Computed values

When a (001) film of Sc3Zr2Co2 (about 15 Å thick (on the ordered crystal's own axes), with Lu for the outermost Sc) is calculated with r²SCAN, the work function is 2.65 eV.